Calculated properties

PET-OMat-S (machine-learned potential) gives orthorhombic ordered Mg0.25Cd0.25Zn0.5Se in Pmm2 an atomic volume of 26 Å³ per atom.

PET-OMat-S (machine-learned potential) gives hexagonal AsSc2Te in P63/mmc an atomic volume of 23 Å³ per atom.

SCAN gives orthorhombic GaLaSnY in Amm2 an atomic volume of 28 Å³ per atom.

HISS gives orthorhombic MnO6Pd2Pt in Cmmm an atomic volume of 11 Å³ per atom.